Calculated properties

[HSEsol] Sc3Au3Sb4 [I-43d]: formation energy = -0.7 eV/atom
[r2SCAN meta-GGA] (102) orthorhombic Zn2Au surface [Pnma] (remark: perhaps lowered by a distortion): surface energy = 0.8 J/m2
[r2SCAN, from the optical spectrum] cubic Ir3ScB [Pm-3m]: plasma energy of the free electrons = 4.05 eV
[Boltzmann equation in r2SCAN] β-boric oxide, temperature: 300: mean lattice thermal conductivity at 300 K by the Boltzmann equation in r2SCAN = 109.70 W/(m K), lattice thermal conductivity in its worst direction at 300 K by the Boltzmann equation in r2SCAN = 98.41 W/(m K), ratio of the best direction's lattice thermal conductivity to the worst's at 300 K by the Boltzmann equation in r2SCAN = 1.19, mean width of the phonons, as a share of their frequency, at 300 K by the Boltzmann equation in r2SCAN = 0.35 %, share of the lattice thermal conductivity that is tunnelling between modes at 300 K by the Boltzmann equation in r2SCAN = 0.27 %; vs observed: B2O3 (amorphous): thermal conductivity = 0.52 W/(m K) (298 K, hot-wire)
[r2SCAN+U] (310) spinel magnesium chromite surface (remark: may be polar): surface energy = 2.1 J/m2
[TASK] Be2B2O5 [Pbcn]: calculated excess of the least direct gap over the band gap in TASK = 0.28 eV
[Meep, on r2SCAN with the gap of HSE06] triclinic aluminum orthovanadate (AlVO4) [P-1], gap: HSE06, wavelength: 248, period: 100, width: 30, height: 150: wire-grid extinction ratio at 248 nm = 30.2 dB, wire-grid transmittance at 248 nm = 45 %
[r2SCAN meta-GGA] rhombohedral Sn15Pt16S17 [R3]: shear modulus = 65 GPa, Young's modulus = 166 GPa
[linear response in r2SCAN] orthorhombic nickel diphosphide (NiP2) [Pnnm]: electron-phonon coupling λ in r2SCAN = 0.12
[r2SCAN, for the best-conducting or the mean polarisation] NaBi3 [P4/mmm]: energy of the lowest plasmon for the best-conducting or the mean polarisation = 4.87 eV
[r2SCAN meta-GGA] tetragonal ZnBi3PbLi3Cl16 [P-4]: net magnetic moment = 0.0 μB/atom
[DFT (PBEsol)] tetragonal Al4CoGe [I4/mcm]: bulk modulus = 104 GPa
[r2SCAN meta-GGA] hexagonal AlInS3 [P6_1]: calculated least direct gap = 3.02 eV
[r2SCAN meta-GGA] trigonal Al4Ba3O9 [P-31c]: net magnetic moment = 0.0 μB/atom
[r2SCAN, with a core hole] PtAu3 [R-3m], element: Pt: mean Pt 4f7/2 binding energy with a core hole = 70.73 eV, range of the Pt 4f7/2 binding energies over the sites = 0.00 eV
[r2SCAN, of the electrons alone, at long wavelengths] orthorhombic aluminium titanate (Al2TiO5) [Pnnm]: birefringence = 0.213, refractive index = 1.894; vs observed: Al2TiO5 (orthorhombic, Cmcm): refractive index = 2.04 (at 589 nm, greatest principal value)
[DFT (PBEsol)] rhombohedral RuFe4Si5 [R-3m]: volume = 11 Å³/atom
[r2SCAN+rVV10] rhombohedral TaLiO2 [R-3m]: least plasma energy over polarisations = 0.82 eV, ratio of the second-greatest to the greatest of the three principal plasma energies = 1, share of sunlight that a flat surface absorbs = 38 %, transmittance of daylight through a film 10 nm thick = 71 %, plasmonic quality −ε1/ε2 at 633 nm = 3.28, reflectance at 633 nm = 64 %
[r2SCAN meta-GGA] (02-21) ferroelectric LN surface [R3c]: surface energy = 1.2 J/m2
[Boltzmann equation in PET-MAD, on a structure that the potential relaxed and DFT didn't] orthorhombic BeZnTe2 [Pmn2_1], temperature: 300: mean lattice thermal conductivity at 300 K by the Boltzmann equation in a learned potential = 20.46 W/(m K), lattice thermal conductivity in its best direction at 300 K by the Boltzmann equation in a learned potential = 21.56 W/(m K), lattice thermal conductivity in its worst direction at 300 K by the Boltzmann equation in a learned potential = 19.86 W/(m K), ratio of the best direction's lattice thermal conductivity to the worst's at 300 K by the Boltzmann equation in a learned potential = 1.09, mean lattice thermal conductivity with one isotope of each element at 300 K by the Boltzmann equation in a learned potential = 21.68 W/(m K), mean width of the phonons, as a share of their frequency, at 300 K by the Boltzmann equation in a learned potential = 0.68 %
[HSE06 hybrid DFT] Lu6BeI12 [R-3]: calculated least direct gap = 1.33 eV
[Boltzmann equation in r2SCAN] Ca5Pb3Zr8O24 [Pmc21]: share of the lattice thermal conductivity that is tunnelling between modes in r2SCAN at 300 K = 64 %, mean width of the phonons, as a share of their frequency, in r2SCAN at 300 K = 5.5 %, mean lattice thermal conductivity at 300 K by the Boltzmann equation in r2SCAN = 1.35 W/(m K)
[r2SCAN meta-GGA] trigonal Al4HfC4 [P-3m1]: volume = 12 Å³/atom
[r2SCAN+rVV10] CuCdScO3 [R3m]: net magnetic moment = 0.0 μB/atom